SCAN run on Ga2La4PSb (Amm2) finished: heat of formation = -1.10 eV atom⁻¹
r2SCAN+rVV10 run on HMnO5Rh2 (P-6m2) finished: heat of formation = -1.28 eV atom⁻¹
r2SCAN+rVV10 run on As2Ti5 (Cmmm) finished: heat of formation = -0.81 eV atom⁻¹
r2SCAN run on YIn3N4 (R-3m) finished: heat of formation = -0.33 eV atom⁻¹
r2SCAN+rVV10 run on LaHfSbO5 (P-4) finished: heat of formation = -3.09 eV atom⁻¹
r2SCAN+U run on FeO2Zn (Pna2_1) finished: heat of formation = -1.53 eV atom⁻¹
r2SCAN run on TlYNbO2 (P1) finished: heat of formation = -2.25 eV atom⁻¹
r2SCAN+U run on Au2RuMoO6 (P-1) finished: heat of formation = -1.01 eV atom⁻¹
r2SCAN run on Ta3AgSi (C2) finished: heat of formation = -0.26 eV atom⁻¹
r2SCAN run on Cu3O4Ru (P-1) finished: heat of formation = -0.76 eV atom⁻¹
r2SCAN run on Ag3GaO5Si (P-1) finished: heat of formation = -1.43 eV atom⁻¹
r2SCAN+rVV10 run on BaCr2Te4 (P-1) finished: heat of formation = -0.89 eV atom⁻¹
r2SCAN run on Br8Gd4H3Li (Pm) finished: heat of formation = -1.68 eV atom⁻¹
r2SCAN run on MgSc3Si (P2_1/c) finished: heat of formation = -0.39 eV atom⁻¹
r2SCAN run on Ga2HfIn (I4/mmm) finished: heat of formation = -0.35 eV atom⁻¹
r2SCAN+rVV10 run on AgInSSe3Zn2 (P1) finished: heat of formation = -0.68 eV atom⁻¹
r2SCAN run on Si2Tl5 (Cmmm) finished: heat of formation = 0.04 eV atom⁻¹
r2SCAN+rVV10 run on BCr2InS6 (P2_1/c) finished: heat of formation = -0.80 eV atom⁻¹
r2SCAN+rVV10 run on Bi5Ga3 (P2_1/m) finished: heat of formation = 0.02 eV atom⁻¹
r2SCAN+rVV10 run on ordered CuSe0.2S0.8 (P-3m1) finished: heat of formation = -0.26 eV atom⁻¹
r2SCAN+rVV10 run on As4GeSn2 (Pc) finished: heat of formation = -0.03 eV atom⁻¹
HSEsol run on Ag2KNbSe4 (Ama2) finished: heat of formation = -0.76 eV atom⁻¹
r2SCAN run on AcCoNi2 (R-3m) finished: heat of formation = -0.13 eV atom⁻¹
LAK run on Be3N3Sc (P6_3/mmc) finished: heat of formation = -1.28 eV atom⁻¹
r2SCAN run on ScFe10Co5Be32 (F-43m) finished: heat of formation = -0.22 eV atom⁻¹
r2SCAN run on MnNi2V5 (P-4m2) finished: heat of formation = -0.17 eV atom⁻¹
r2SCAN run on N2OTi2 (C2/c) finished: heat of formation = -2.08 eV atom⁻¹
r2SCAN run on FeCo2Zn (Fm-3m) finished: heat of formation = -0.05 eV atom⁻¹
r2SCAN run on AgMoSi2 (Pmmn) finished: heat of formation = -0.10 eV atom⁻¹
r2SCAN run on Al4C2Si (Pm) finished: heat of formation = -0.08 eV atom⁻¹
r2SCAN run on CdRuY4 (F-43m) finished: heat of formation = -0.33 eV atom⁻¹
r2SCAN+U run on Fe3OF7 (P2/m) finished: heat of formation = -2.47 eV atom⁻¹